DFT results

Task: estimate the r²SCAN result for indium-site niobium (Nb_In) in In2O3 glass (mean over sites) (remark: the same calculation in HSE06 failed its lab check; a learned potential made the glass; only 1 of 6 sites gave a value).
Answer: E(2+/0) - E_VBM 1.81 eV

Q: What does r²SCAN give for hafnium-site thallium (Tl_Hf) in HfO2 glass (mean over sites) (remark: the same calculation in HSE06 failed its lab check; a learned potential made the glass)?
A: The E(0/−) - E_VBM is 0.45 eV, the E(−/2−) - E_VBM is 3.10 eV, the E(2−/3−) - E_VBM is 2.07 eV and the E(−/3−) - E_VBM is 2.59 eV.

Task: estimate the HSE06 result for calcium in an interstitial position (Ca_i) in Al2O3 glass (mean over sites) (remark: this method failed its lab check; a learned potential made the glass).
Answer: E(+/0) - E_VBM 4.47 eV and E_CBM - E(+/0) 1.00 eV

Q: What does r²SCAN give for Nb on Zr's site in amorphous ZrSiO4 (mean over sites) (remark: the same calculation in HSE06 failed its lab check; a learned potential made the glass)?
A: The E(+/0) - E_VBM is 3.04 eV and the E(0/−) - E_VBM is 3.80 eV.